Crystal & Space group & Case & Theory & Result \\
\hline
CdY₂Ag & P4/mmm & - & PET-MAD-S 1.6 (machine-learned potential) & volume 24.9 Å³/atom \\
MgHg₄S₃Te₂ & R3m & - & r2SCAN+SOC & computed band gap 0.00 eV \\
IrPt & R3̄m & - & PET-OMAD-S (machine-learned potential) & volume 14.5 Å³/atom \\
Ba₂GaO₃Br & P4/nmm & - & HSE06 hybrid DFT & computed band gap 3.28 eV \\
RbCa2O6At & R-3 & - & DFT-LDA & mean electron mass 0.68 m_e \\
barium hexafluorostannate & R3̄m & uniaxial strain ∥ [112̄0]: +2% & DFT-LDA & energy relative to the unstrained cell 1.279 meV/atom; uniaxial stress, positive in tension 1.692 GPa \\
NbMo₂In₉ & Fmmm & - & DFT (PBEsol) & computed band gap 0.00 eV \\
Zr₃CN & R3̄ & - & DFT (PBEsol) & phonon-limited resistivity at 300 K 81.7 μΩ cm \\